SrBaO<sub>2</sub> (P4/nmm) / GW (G0W0@r2SCAN) / calculated band gap: 4.0 eV
Sr5IrPbGe (Fmmm) / r2SCAN / calculated band gap: 0.0 eV